Calculated properties

Q: What does GGA-PBEsol give for tetragonal Ru2TaV3 (space group No. 123)?
A: The volume is 13.8 Å3/atom.

Q: What does MACE-MPA-0 (machine-learned potential) give for tetragonal BiCu2LaO2Se2 (space group No. 99)?
A: The volume is 18.1 Å3/atom.